{"compound": "Na3As-type Li3P", "system": "+1% biaxial strain in the (11-20) plane", "method": "DFT (PBE)", "ε_⊥ (normal to the (11-20) plane) [%]": -0.292}